DFT results

crystal; space group; system; method; remark; result
isolated system of one neutral vanadium atom and one neutral cobalt atom; -; lowest electronic state found, relative to the separate atoms; scalar-relativistic Hartree-Fock; not checked against measurements; "interaction potential at an internuclear distance of 0.2 Å 11408.6 eV; interaction potential at an internuclear distance of 0.25 Å 6927.2 eV; interaction potential at an internuclear distance of 0.3 Å 4434.8 eV; interaction potential at an internuclear distance of 0.35 Å 2995.4 eV; interaction potential at an internuclear distance of 0.4 Å 2120.2 eV; interaction potential at an internuclear distance of 0.45 Å 1540.9 eV"
cubic Mo (molybdenum); Im-3m; substitutional Cd impurity (CdMo); r2SCAN + defect scattering theory; -; specific residual resistivity (dilute limit) 5.91 μΩ cm per at.%
perovskite modification of LaAlO₃; -; (110) film at +2% biaxial strain, space group C2/c, pseudocubic axes a ≤ b; DFT (PBEsol); the same calculation in PBEsol on the r2SCAN+rVV10 structure missed its lab check; "electronic contribution to the permittivity along a 4.73; ε_∞ (E ∥ b) 4.73; optical dielectric constant along the c axis 4.81"
added nitrogen atom in amorphous W₂N; -; in one cell, at the highest saddle of the easiest endless path, with nearby atoms W 1.91, W 1.92, W 2.00 Å away, without zero-point energy; DFT (r2SCAN); "not checked against measurements; the glass itself settled at a saddle, which makes this unsure; exchange with the host's own atoms wasn't searched, and may be easier; for H in metallic glasses such barriers are mostly above the measured ones; a learned potential made the glass"; E_a for permeation from N₂(g) per atom 1.92 eV